{"compound": "Lu5Si3 contact on AlN(0001)", "method": "r2SCAN with HSE06 band edges", "remark": "this method failed its lab check", "electron Schottky barrier [eV]": 1.91, "hole Schottky barrier [eV]": 3.70}
{"compound": "V3Si on Si(111), with segregated Li", "method": "r2SCAN with HSE06 band edges", "remark": "this method failed its lab check", "electron Schottky barrier [eV]": 0.32, "hole Schottky barrier [eV]": 0.80}
{"compound": "a-B0.5Zr0.5O1.07N0.46/4H-SiC interface", "method": "r2SCAN with hybrid band edges", "remark": "a learned potential made the glass; this method failed a lab check: barrier for electrons", "conduction band offset (insulator relative to the semiconductor) [eV]": 0.446}
{"compound": "Ta2Co on α-Ga2O3(0001)", "method": "r2SCAN with HSE06 band edges", "remark": "this method failed its lab check", "electron Schottky barrier [eV]": -0.03, "hole Schottky barrier [eV]": 4.65}
{"compound": "NbSi2 on AlN(000-1)", "method": "r2SCAN with HSE06 band edges", "remark": "this method failed its lab check", "electron Schottky barrier [eV]": 2.11, "hole Schottky barrier [eV]": 3.50}
{"compound": "RhSn contact on Si(111)", "method": "r2SCAN with HSE06 band edges", "remark": "this method failed its lab check", "electron Schottky barrier [eV]": 0.70, "hole Schottky barrier [eV]": 0.42}
{"compound": "P-3m1 Co2AlSi2(0001)/I-42d AgGaS2(101) contact", "method": "r2SCAN+rVV10 with HSE06 band edges", "remark": "this method failed a lab check: a barrier's change between two metals on one substrate", "electron Schottky barrier [eV]": 0.64, "hole Schottky barrier [eV]": 1.64}
{"compound": "FeNi contact on GaN(0001)", "method": "r2SCAN with HSE06 band edges", "remark": "this method failed its lab check", "electron Schottky barrier [eV]": 1.27, "hole Schottky barrier [eV]": 1.89}
{"compound": "P63/mcm Ti5Si3(10-10)/P63mc MgTe(11-20) contact", "method": "r2SCAN+rVV10 with HSE06 band edges", "remark": "this method failed a lab check: a barrier's change between two metals on one substrate", "electron Schottky barrier [eV]": 1.23, "hole Schottky barrier [eV]": 1.89}
{"compound": "TiC contact on diamond(001)", "method": "r2SCAN with HSE06 band edges", "remark": "this method failed its lab check", "electron Schottky barrier [eV]": 3.85, "hole Schottky barrier [eV]": 1.45}
{"compound": "Fm-3m Yb(110)/F-43m GaN(110) contact", "method": "r2SCAN+rVV10 with HSE06 band edges", "remark": "this method failed a lab check: a barrier's change between two metals on one substrate", "electron Schottky barrier [eV]": 1.25, "hole Schottky barrier [eV]": 1.76}
{"compound": "Ti2AlC on 4H-SiC(000-1)", "method": "r2SCAN with HSE06 band edges", "remark": "this method failed its lab check", "electron Schottky barrier [eV]": 0.64, "hole Schottky barrier [eV]": 2.49}
{"compound": "WSi2 contact on Si(001), with Y segregated at the interface", "method": "r2SCAN with HSE06 band edges", "remark": "this method failed its lab check", "electron Schottky barrier [eV]": 0.32, "hole Schottky barrier [eV]": 0.80}
{"compound": "Sm on 6H-SiC(000-1)", "method": "r2SCAN with HSE06 band edges", "remark": "this method failed its lab check; 4f levels left out", "electron Schottky barrier [eV]": 1.65, "hole Schottky barrier [eV]": 1.26}
{"compound": "Fddd TiGe2(111) on I4/mmm Ba2ZrS4(001)", "method": "r2SCAN+rVV10 with HSE06 band edges", "remark": "this method failed a lab check: a barrier's change between two metals on one substrate", "electron Schottky barrier [eV]": -0.62, "hole Schottky barrier [eV]": 1.98}
{"compound": "I4/mmm Pa(110)/P-3m1 MgO2H2(0001) contact", "method": "r2SCAN+rVV10 with HSE06 band edges", "remark": "this method failed a lab check: a barrier's change between two metals on one substrate", "electron Schottky barrier [eV]": 3.00, "hole Schottky barrier [eV]": 3.54}
{"compound": "Pm-3m TiIr3(100)/I4/mmm Tb2O2Te(102) contact", "method": "r2SCAN+rVV10 with HSE06 band edges", "remark": "this method failed a lab check: a barrier's change between two metals on one substrate; 4f levels left out", "electron Schottky barrier [eV]": 0.87, "hole Schottky barrier [eV]": 0.90}
{"compound": "P-6m2 WC(10-10) on P42/mnm GeO2(100)", "method": "r2SCAN+rVV10 with HSE06 band edges", "remark": "this method failed a lab check: a barrier's change between two metals on one substrate", "electron Schottky barrier [eV]": 1.46, "hole Schottky barrier [eV]": 2.29}
{"compound": "Yb contact on SiGe(001)", "method": "r2SCAN with HSE06 band edges", "electron Schottky barrier [eV]": 0.27, "hole Schottky barrier [eV]": 0.77}
{"compound": "P63/mcm Y5Si3(10-10)/Pbam Ca2SnO4(010) contact", "method": "r2SCAN+rVV10 with HSE06 band edges", "remark": "this method failed a lab check: a barrier's change between two metals on one substrate", "electron Schottky barrier [eV]": 0.67, "hole Schottky barrier [eV]": 3.80}
{"compound": "P63/mmc La(0001)/Cmce FeSi2(110) contact", "method": "r2SCAN+rVV10 with HSE06 band edges", "remark": "this method failed a lab check: a barrier's change between two metals on one substrate", "electron Schottky barrier [eV]": 1.18, "hole Schottky barrier [eV]": 0.45}
{"compound": "Fd-3m ScNi2(111)/F-43m CdSe(110) contact", "method": "r2SCAN+rVV10 with HSE06 band edges", "remark": "this method failed a lab check: a barrier's change between two metals on one substrate", "electron Schottky barrier [eV]": -0.40, "hole Schottky barrier [eV]": 1.79}
{"compound": "Fm-3m TiC(100)/R-3m KYS2(10-11) contact", "method": "r2SCAN+rVV10 with HSE06 band edges", "remark": "this method failed a lab check: a barrier's change between two metals on one substrate", "electron Schottky barrier [eV]": 1.32, "hole Schottky barrier [eV]": 1.93}
{"compound": "monolayer PtS2 on HfN(100)", "method": "r2SCAN+rVV10 with HSE06 band edges", "remark": "the sheet didn't stay whole; this method failed a lab check: a barrier's change between two contacts, against spectra", "electron Schottky barrier [eV]": 1.047, "hole Schottky barrier [eV]": 1.603}
{"compound": "RhTe on Ge(001)", "method": "r2SCAN with HSE06 band edges", "remark": "this method failed its lab check", "electron Schottky barrier [eV]": 0.65, "hole Schottky barrier [eV]": 0.00}
{"compound": "a-Be0.8Ca0.2O/4H-SiC interface", "method": "r2SCAN with hybrid band edges", "remark": "a learned potential made the glass; this method failed a lab check: barrier for electrons", "conduction band offset (insulator relative to the semiconductor) [eV]": 1.328}
{"compound": "P4/mmm TiAl(101)/Fm-3m Cs2ZrCl6(111) contact", "method": "r2SCAN+rVV10 with HSE06 band edges", "remark": "this method failed a lab check: a barrier's change between two metals on one substrate", "electron Schottky barrier [eV]": 0.49, "hole Schottky barrier [eV]": 4.43}
{"compound": "Au5Sn contact on Ge(001)", "method": "r2SCAN with HSE06 band edges", "remark": "this method failed its lab check", "electron Schottky barrier [eV]": 0.64, "hole Schottky barrier [eV]": 0.02}
{"compound": "Au2Bi contact on InAlP2(110)", "method": "r2SCAN with HSE06 band edges", "remark": "this method failed its lab check", "electron Schottky barrier [eV]": 1.37, "hole Schottky barrier [eV]": 0.86}
{"compound": "Ti2Pd contact on AlN(0001)", "method": "r2SCAN with HSE06 band edges", "remark": "this method failed its lab check", "electron Schottky barrier [eV]": 2.75, "hole Schottky barrier [eV]": 2.86}
{"compound": "a-Ta2Ti2O9/GaN interface", "method": "r2SCAN with hybrid band edges", "remark": "a learned potential made the glass; this method failed a lab check: barrier for electrons", "conduction band offset (insulator relative to the semiconductor) [eV]": 0.936}
{"compound": "a-P0.7Ti0.3O2.35/4H-SiC interface", "method": "r2SCAN with hybrid band edges", "remark": "a learned potential made the glass; this method failed a lab check: barrier for electrons", "conduction band offset (insulator relative to the semiconductor) [eV]": 1.645}